DFT results

an O vacancy with added S near the interface of amorphous HfO2 on amorphous SiO2 (1.2 Å into the amorphous HfO2 from interface 1) was studied in HISS (remark: one site in one model; a metastable level in HSE06; the defect moves or rebonds away from this site; includes a wider rearrangement of the stack; the same calculation in HSE06 missed its lab check), where its E(+4/+3) − E<sub>V</sub>, with E<sub>V</sub> of amorphous HfO<sub>2</sub> equals 3.73 eV.